Crystal & Space group & Case & Theory & Remark & Energy of formation [eV] \\
\hline
InGa3As4 & Amm2 & neutral As vacancy (next to 4 Ga), 32-atom cell, from the pure elements & r2SCAN+D3(BJ) & doubtful: it includes the strain energy of another functional's geometry & 3.98 \\
ZrNb$_{2}$TaSi$_{8}$ & #21 & neutral Va$_\text{Nb}$, 36-atom simulation cell, with respect to the elemental phases & rev-vdW-DF2 & doubtful: it includes the strain energy of another functional's geometry & 3.68 \\
strontium orthotitanate & #69 & neutral Va$_\text{Sr}$, biaxial ε$_{∥}$ = -2%, (110) plane in the ordered lattice's basis, cell size 35 atoms, μ$_{i}$ at pure-element values & SCAN & doubtful: it includes the strain energy of another functional's geometry & 9.06 \\
2H-tungsten diselenide & - & neutral Va$_\text{W}$, tungsten-rich, 24 atoms/cell & MACE-MPA-0 (machine-learned potential) & doubtful: it includes the strain energy of another functional's geometry & 2.93 \\
ordered Mg$_{0.5}$Zn$_{0.5}$O & #8 & neutral Va$_\text{Zn}$ (site 2 of 3), 36-atom simulation cell, with respect to the elemental phases & vdW-DF-C09 & doubtful: it includes the strain energy of another functional's geometry & 6.28 \\
ordered Al$_{0.5}$Ga$_{0.5}$N & #115 & neutral Va$_\text{N}$ (next to 2 Al and 2 Ga), 32-atom simulation cell, with respect to the elemental phases & MACE-MPA-0 (machine-learned potential) & - & 4.22 \\
BiSb$_{3}$Se$_{2}$Te$_{4}$ & #8 & neutral Sb$_\text{Te}$ (site 2 of 4), 30-atom simulation cell, with respect to the elemental phases & r2SCAN+rVV10 & doubtful: it includes the strain energy of another functional's geometry & 0.95 \\
ScInGaN3 & Imm2 & neutral Ga vacancy, under -2.4% of biaxial strain in the (001) plane ({001} on the underlying tetragonal axes), 30-atom cell, from the pure elements & SevenNet-l3i5+D3(BJ) (machine-learned potential) & - & 6.74 \\